Computed values

We ran PBE on LaYP<sub>2</sub>O<sub>8</sub> (I-4m2) and found that its highest zone-centre vibration of the computed cell is 1016 cm⁻¹.
When YInSi<sub>2</sub>O<sub>7</sub> (C2) is calculated with optB88-vdW, the highest zone-centre vibration of the computed cell is 1010 cm⁻¹ and the energy of mixing from In2Si2O7 and Y2Si2O7 in the C2/m structure is 2.288 meV/atom.
When NaLiNb<sub>2</sub>O<sub>6</sub> (R3) is calculated with PBEsol, the highest zone-centre vibration of the computed cell is 893.2 cm⁻¹ and the energy of mixing from LiNbO3 and NaNbO3 in the R3c structure is 16.66 meV/atom.
When ordered Mg<sub>0.75</sub>Zn<sub>0.25</sub>O (Pm-3m) is calculated with PBE, the highest zone-centre vibration of the computed cell is 501.6 cm⁻¹ and the energy of mixing from MgO and ZnO in the Fm-3m structure is -3.860 meV/atom.
When CuAu-ordered Ga2SbAs (P-4m2) is calculated with LDA, the highest zone-centre vibration of the computed cell is 248.9 cm⁻¹ and the energy of mixing from GaSb and GaAs in the F-43m structure is 31.29 meV/atom.
When SrPbHfTiO<sub>6</sub> (I-4) is calculated with MACE-MPA-0 (machine-learned potential), the highest zone-centre vibration of the computed cell is 770.8 cm⁻¹.
We ran PBE on ZnCdC<sub>2</sub>O<sub>6</sub> (R-3) and found that its highest zone-centre vibration of the computed cell is 1360 cm⁻¹ and its energy of mixing from CdCO3 and ZnCO3 in the R-3c structure is 0.006 meV/atom.
When LiTaO<sub>3</sub> (P4/mbm) is calculated with LDA, the highest zone-centre vibration of the computed cell is 913.0 cm⁻¹.
When ordered Si<sub>2.5</sub>Ge<sub>0.5</sub>N<sub>4</sub> (I-4) is calculated with PBEsol, the highest zone-centre vibration of the computed cell is 934.8 cm⁻¹ and the energy of mixing from Si3N4 and Ge3N4 in the I-43d structure is 3.617 meV/atom.
When HfGeZrTiO<sub>8</sub> (Pm) is calculated with MACE-MPA-0 (machine-learned potential), the highest zone-centre vibration of the computed cell is 749.0 cm⁻¹.
We ran PBEsol on Ti<sub>2</sub>GeO<sub>6</sub> (C222) and found that its highest zone-centre vibration of the computed cell is 994.5 cm⁻¹.
When In<sub>4</sub>Sb<sub>2</sub>AsP (P-42m) is calculated with PBE, the highest zone-centre vibration of the computed cell is 261.7 cm⁻¹ and the energy of mixing from In4Sb3As and In4AsP3 in the P-43m structure is 25.18 meV/atom.
When In3GaPAs2Sb (Pm) is calculated with PBEsol, the highest zone-centre vibration of the computed cell is 327.9 cm⁻¹ and the energy of mixing from In4PAs2Sb and Ga4PAs2Sb in the Pmm2 structure is 9.081 meV/atom.
We ran MACE-MPA-0 (machine-learned potential) on CoNb<sub>2</sub>O<sub>6</sub> (C2/m) and found that its highest zone-centre vibration of the computed cell is 835.9 cm⁻¹.
When Zr<sub>3</sub>GeSi<sub>2</sub>N<sub>8</sub> (Pm) is calculated with MACE-MPA-0+D3(BJ) (machine-learned potential), the highest zone-centre vibration of the computed cell is 765.1 cm⁻¹.
When TeSe (P2) is calculated with r2SCAN+rVV10, the highest zone-centre vibration of the computed cell is 208.8 cm⁻¹.
We ran PBEsol on ordered LiBr<sub>0.75</sub>Cl<sub>0.25</sub> (Pm-3m) and found that its highest zone-centre vibration of the computed cell is 236.1 cm⁻¹ and its energy of mixing from LiCl and LiBr in the Fm-3m structure is 10.91 meV/atom.
When Ta3NbC2N2 (I4/mmm) is calculated with PET-OMAD-S (machine-learned potential), the highest zone-centre vibration of the computed cell is 627.0 cm⁻¹ and the energy of mixing from Nb2CN and Ta2CN in the P4/mmm structure is 2.099 meV/atom.
When TaNb<sub>3</sub>As<sub>4</sub>O<sub>20</sub> (Pm) is calculated with SevenNet-0+D3(BJ) (machine-learned potential), the highest zone-centre vibration of the computed cell is 1041 cm⁻¹ and the energy of mixing from TaAsO5 and NbAsO5 in the Pnma structure is 0.053 meV/atom.
When ordered CuI<sub>0.75</sub>Br<sub>0.25</sub> (P-43m) is calculated with PBEsol, the highest zone-centre vibration of the computed cell is 161.5 cm⁻¹ and the energy of mixing from CuI and CuBr in the F-43m structure is 6.118 meV/atom.
When K3SO2 (P3) is calculated with SevenNet-l3i5 (machine-learned potential), the highest zone-centre vibration of the computed cell is 817.4 cm⁻¹.
We ran PBEsol on K<sub>2</sub>PdBrCl<sub>3</sub> (Amm2) and found that its highest zone-centre vibration of the computed cell is 334.3 cm⁻¹ and its energy of mixing from K2PdCl4 and K2PdBr4 in the P4/mmm structure is 0.967 meV/atom.
When Sc2AlGaO6 (Cm) is calculated with PBE, the highest zone-centre vibration of the computed cell is 743.4 cm⁻¹ and the energy of mixing from ScAlO3 and ScGaO3 in the Cm structure is -7.793 meV/atom.
When ordered Cs<sub>0.5</sub>Rb<sub>0.5</sub>Cl (P4/mmm) is calculated with MACE-MPA-0 (machine-learned potential), the highest zone-centre vibration of the computed cell is 129.7 cm⁻¹ and the energy of mixing from RbCl and CsCl in the Pm-3m structure is 9.047 meV/atom.